aqueous cleavage of the Si-N bond of Si(OPO(OH)2)(OH)2-NHSiH3 (a cluster model of nitride in phosphoric acid) by water (helped by NH3), 3 further explicit waters, etchant at 1 mol/L, associative path / PBE0-D3(BJ)/SMD//B3LYP-D4 (remark: this method missed its lab check) / relative Gibbs energy of the pre-reactive complex (25 °C, separated reactants as zero) -67.1 kJ mol⁻¹ / G(TS1) − G(separated reactants) for Si–O bond formation with H transfer at 25 °C -10.1 kJ mol⁻¹ / Gibbs free energy of the intermediate (adduct) relative to the separated reactants at 25 °C -50.1 kJ mol⁻¹ / Gibbs energy of the Si–N cleavage transition state (TS2) at 25 °C measured from the reactants at infinite separation -43.6 kJ mol⁻¹ / ΔG(separated reactants → product complex) at 25 °C -94.4 kJ mol⁻¹
the aqueous oxidation of the Si-Ge bond of Si(OH)3-GeH3 (a cluster model of SiGe) by H2O2 with HCl, 3 further explicit waters, etchant at 1 mol/L, its parts already together, multistep oxidation / r²SCAN-D4/SMD//B3LYP-D4 (remark: this method missed its lab check) / relative Gibbs energy of the pre-reactive complex (25 °C, separated reactants as zero) 9.9 kJ mol⁻¹ / G(TS1) − ΣG(isolated reactants) at 25 °C (Si–O bond formation and 2 H transfers) 50.9 kJ mol⁻¹ / Gibbs free energy of the intermediate (adduct) relative to the separated reactants at 25 °C 46.6 kJ mol⁻¹ / relative free energy ΔG of transition state 2 (H transfer accompanying Ge–O formation and rupture of Si–Ge and O–O) at 25 °C with the separated reactants taken as zero 42.1 kJ mol⁻¹ / ΔG(separated reactants → product complex) at 25 °C -466.7 kJ mol⁻¹